First-principles data

Calculations on a defect pair of a substitutional aluminum impurity and a substitutional gold impurity in Si (silicon) (charge +1, spin 1/2, about Cs symmetry, nucleus: Si with 4 Si at 2.33 to 2.36 Å, 6.17 Å from the atom with the most spin, mean of 2 alike) with PBEsol on HSE06 geometries (remark: the isotropic part lacks core polarization) yield an isotropic ²⁹Si hyperfine coupling a of -6.57 MHz and an axial ²⁹Si hyperfine coupling b (A∥ = a + 2b) of -3.40 MHz.